Task: estimate the HSE06 ΔSCF on r2SCAN+rVV10 geometries result for an N atom (in H7HfIN3Si; bonded to H, Si and Hf) of the adsorbed product of the step Hf-N-H* + SiH2I2 → Hf-N-SiH2I* + HI (earlier: HfCl4 binds at N-H and loses Cl as HCl, then NH3 replaces the grafted group's Cl with NH2, releasing HCl (three times)) on β-Si3N4(0001) surface with 6.0 NH2 and 6.0 NH groups per nm² (coverage = 0.67/nm2) (remark: its lab check passed, but had no case like this; the product may have lower forms).
Answer: N 1s binding energy (referenced to the vacuum level of the adsorbate-free surface, calibrated to one measured line) 400.91 eV and N 1s core-level shift with respect to the substrate line 0.47 eV